DFT results

Compound & Case & Theory & Remark & Oxygen-17 quadrupolar coupling C_Q [MHz] \\
\hline
amorphous indium-gallium oxide (1:2 In:Ga) & O atom (bonded to 3 Ga; 2.69 Å from the defect) at interstitial H (charge +1; as a hydroxyl; nearest metals Ga at 2.4 Å, Ga at 2.4 Å, Ga at 3.0 Å, Ga at 3.1 Å and In at 3.4 Å) & HSE06 on r2SCAN geometries & such values missed their lab check; a learned potential made the glass; the sign means little, as η is near 1 & -4.54 \\
amorphous gallium-zinc oxide (1:1 Ga:Zn) & O atom (bonded to 3 Ga; 3.24 Å from the defect) at an O vacancy with one H 2.8 Å away (charge -1; as H on metal; the missing O was bonded to 2 Ga and 1 Zn; the metals nearest to the vacant site are Ga at 1.5 Å, Zn at 1.9 Å, Ga at 2.1 Å, Zn at 3.3 Å and Ga at 3.4 Å) & LAK on r2SCAN geometries & such values missed their lab check; a learned potential made the glass; metals trap two of the electrons & 5.30 \\
amorphous indium-zinc oxide (2:1 In:Zn) & O atom (bonded to 1 In and 3 Zn; 3.65 Å from the defect) at two interstitial H from a split H2 (charge 0; as one H on metal and a hydroxyl; the metals nearest to either H are Zn at 1.8 Å, In at 2.0 Å, Zn at 2.5 Å, In at 2.6 Å and In at 2.6 Å) & HSE06 on r2SCAN geometries & such values missed their lab check; a learned potential made the glass & 2.16 \\